Task: estimate the r2SCAN+U result for Fe₂Si₄O₁₁ (space group P1̄, #2) (element: Li).
Answer: mean lithium binding energy at interstitial sites 2.61 eV, average Li intercalation voltage 2.61 V, ΔV/V0 on Li insertion -2.3 % and ΔE vs. competing phases (Li-filled host) 61 meV/atom

Q: What does r2SCANh give for WTi₁₁K₁₂S₃₀ (space group P1, #1)?
A: The heat of formation is -1.5 eV/atom.

Task: estimate the r2SCAN+rVV10 result for AlCsSi(001) (space group P4/nmm, #129).
Answer: workfunction 1.6 eV

Q: What does r2SCAN+rVV10 give for La₉BaAs₈SeS (space group R3m, #160)?
A: The average volume per atom is 30 Å^3/atom.